First-principles data

the reaction CH3NH* → CH3N* + H* on Ru(0001) was studied in optB88-vdW//rev-vdW-DF2 (remark: the same calculation in rev-vdW-DF2 missed its lab check), where its intrinsic activation energy of the surface step, from the adsorbed reactant equals 0.67 eV.

Within RPBE//rev-vdW-DF2, the reaction (MeCp)* → cyclo[C(CH2)CHCHCHCH]* + H* on Si-terminated PtSi(011) (axes b < a < c) (remark: the barrier may be too low, as DFT didn't follow the whole path) is found to have an intrinsic activation energy of the surface step, from the adsorbed reactant of 0.88 eV.

Within RPBE//rev-vdW-DF2, CCHCHC(C)CHC* → CCHCHCCHC* + C* on Ir(111) (remark: the saddle is mainly another motion than the bond's breaking) is found to have an intrinsic activation energy of the surface step, from the adsorbed reactant of 1.61 eV.

Within rev-vdW-DF2, the surface reaction CCCHO_ads → CCCO_ads + H_ads on single-crystal Cu(111) (remark: this method missed its lab check) is found to have an intrinsic activation energy of the surface step, from the adsorbed reactant of 1.12 eV.

Within rev-vdW-DF2, the reaction Ti(N(CH3)2)4* → Ti(CH3NCH2)(N(CH3)2)3* + H* on Al-terminated γ-TiAl(110) (remark: this method missed its lab check; DFT didn't follow the whole path) is found to have an intrinsic activation energy of the surface step, from the adsorbed reactant of 1.19 eV and a transition-state energy referenced to the vapor-phase reactant of -0.39 eV.

the reaction C2H2* → 2 CH* on N-terminated ε-TaN(10-11) was studied in optB88-vdW//rev-vdW-DF2 (remark: the same calculation in rev-vdW-DF2 missed its lab check; a much lower path may exist), where its intrinsic activation energy of the surface step, from the adsorbed reactant equals 2.28 eV and its transition-state energy referenced to the vapor-phase reactant equals -1.31 eV.

the surface reaction COOH_ads → COH_ads + O_ads on single-crystal Rh(211) was studied in rev-vdW-DF2 (remark: this method missed its lab check), where its intrinsic activation energy of the surface step, from the adsorbed reactant equals 1.35 eV.

Co(CH₂CHCH₂)* → Co(CH₂CHCH)* + H* on Si-precovered Co/Si-terminated CoSi(100) (15.4 Si/nm²) (slab area 1.17 × 10⁻¹⁴ cm² per cell) was studied in r²SCAN+rVV10//rev-vdW-DF2 (remark: the same calculation in rev-vdW-DF2 missed its lab check on clean surfaces' barriers; the surface itself rearranges; the layer rearranges into a higher form than its reference, and a lower one may exist; the barrier may be too low, as DFT didn't follow the whole path; the slab's lower magnetic state isn't used), where its intrinsic activation energy of the surface step, from the adsorbed reactant equals 1.27 eV and its E_a of the reverse step, with the products adsorbed apart as the reference equals 1.45 eV.

the reaction SiF3N(CH3)2* → SiF2N(CH3)2* + F* on Si-terminated tetragonal WSi2(112) was studied in optB88-vdW//rev-vdW-DF2 (remark: the same calculation in rev-vdW-DF2 missed its lab check; the saddle has no imaginary mode on a rigid slab), where its intrinsic activation energy of the surface step, from the adsorbed reactant equals 0.54 eV and its transition-state energy referenced to the vapor-phase reactant equals -0.36 eV.

SiCl₂I₂* → SiClI₂* + Cl* on the Si-terminated NbSi₂(101̄2) surface was studied in optB88-vdW//rev-vdW-DF2 (remark: the same calculation in rev-vdW-DF2 missed its lab check; only an estimate, as no saddle converged), where its intrinsic activation energy of the surface step, from the adsorbed reactant equals 0.24 eV and its transition-state energy referenced to the vapor-phase reactant equals -0.51 eV.

the dissociation of adsorbed CH₃NH₂ into adsorbed CH₂NH₂ and adsorbed H on the Ru/Si-terminated (110) surface of CsCl-type RuSi was studied in optB88-vdW//rev-vdW-DF2 (remark: the same calculation in rev-vdW-DF2 missed its lab check), where its intrinsic activation energy of the surface step, from the adsorbed reactant equals 1.33 eV and its transition-state energy referenced to the vapor-phase reactant equals 0.18 eV.

Within r²SCAN+rVV10//rev-vdW-DF2, the surface reaction MoO₂Cl_ads → MoO₂_ads + Cl_ads on single-crystal Mo(321) (remark: the same calculation in rev-vdW-DF2 missed its lab check) is found to have an intrinsic activation energy of the surface step, from the adsorbed reactant of 0.10 eV.

Within optB88-vdW//rev-vdW-DF2, the reaction AlClI* → AlCl* + I* on Al/Sc-terminated Al3Sc(111) (remark: the same calculation in rev-vdW-DF2 missed its lab check) is found to have an intrinsic activation energy of the surface step, from the adsorbed reactant of 0.05 eV.

Within r²SCAN+rVV10//rev-vdW-DF2, CH₃CC* → CH₂CC* + H* on the Si-terminated CoSi₂(111) surface (remark: the same calculation in rev-vdW-DF2 missed its lab check) is found to have an intrinsic activation energy of the surface step, from the adsorbed reactant of 1.68 eV.

Within optB88-vdW//rev-vdW-DF2, SiBr₃* → SiBr₂* + Br* on the Si-terminated TaSi₂(101̄2) surface (remark: the same calculation in rev-vdW-DF2 missed its lab check) is found to have an intrinsic activation energy of the surface step, from the adsorbed reactant of 0.16 eV.

Within RPBE//rev-vdW-DF2, *CH₃NH₂ → *CH₃ + *NH₂ on the Si-terminated (111) facet of NiSi₂ is found to have an intrinsic activation energy of the surface step, from the adsorbed reactant of 1.83 eV and a transition-state energy referenced to the vapor-phase reactant of 1.34 eV.